Computed values

1. tungstenite (WS2) [P6_3/mmc, hexagonal], nearest-neighbor V_W–C_S pair, 2H structure, lattice parameters fixed at measured values, net charge 0: DFT-r2SCAN (remark: such values missed their lab check, which had only other elements) initial-state W 4f binding-energy shift from the perfect crystal (one atom 3.1 Å from the defect's centre) -0.06 eV, initial-state W 4f binding-energy shift from the perfect crystal (one atom 3.2 Å from the defect's centre) -0.09 eV, initial-state W 4f binding-energy shift from the perfect crystal (one atom 3.4 Å from the defect's centre) 0.22 eV, initial-state W 4f binding-energy shift from the perfect crystal (one atom 3.5 Å from the defect's centre) 0.19 eV, initial-state S 2p binding-energy shift from the perfect crystal (one atom 3.5 Å from the defect's centre) -0.01 eV, initial-state S 2p binding-energy shift from the perfect crystal (one atom 3.7 Å from the defect's centre) -0.01 eV